DFT-r2SCAN gives Ag2 Rh1 Sr2 [#12] a calculated band gap of 0.00 eV.
DFT-HSE06 predicts that RaSrMnAmO6 [F-43m] has a calculated band gap of 2.11 eV.
DFT-HSE06 gives O8 Pd1 Re2 [#147] a calculated band gap of 2.80 eV.
DFT-HSE06 gives As2 K4 Se5 [#14] a calculated band gap of 2.06 eV.
r2SCAN+rVV10 predicts that C15H12BF4N3O [#2] has a calculated band gap of 2.07 eV.
DFT-HSE06 gives Au1 In5 Se8 [#5] a calculated band gap of 0.73 eV.
DFT-HSE06 predicts that Er2(C2O4)(HPO3)2·4H2O [#2] (remark: 4f levels left out) has a calculated band gap of 5.62 eV.
DFT-HSE06 predicts that Ba2TmReO6 [Fm-3m] (remark: 4f levels left out) has a calculated band gap of 0.38 eV.
r2SCAN+rVV10 predicts that Rb2PaS3 [C2/m] has a calculated band gap of 0.87 eV.
DFT-HSE06 predicts that La3 O12 Sr1 Ti4 [#1] has a calculated band gap of 1.57 eV.
DFT-HSE06 predicts that Ba2NiPd3Sb4 [P-4m2] has a calculated band gap of 0.00 eV.
DFT-HSE06 predicts that Mn(PO4)F [P-1] has a calculated band gap of 1.92 eV.
DFT-r2SCAN predicts that Au4 Mg5 [#193] has a calculated band gap of 0.00 eV.
DFT-HSE06 predicts that Gd2 S6 Y3 [#12] has a calculated band gap of 0.00 eV.
r2SCAN+rVV10 gives SrAs2 [P21/m] a calculated band gap of 0.00 eV.
DFT-r2SCAN gives Br1 H2 O2 Pu1 [#11] a calculated band gap of 0.79 eV.